Computed values

Q: What does SevenNet-l3i5 (machine-learned potential) give for AlC2GeZr4 in #187?
A: The volume is 17.2 Å³ per atom.

Task: estimate the GFN1-xTB (tight binding) result for As2Ga3P in #44.
Answer: volume 23.5 Å³ per atom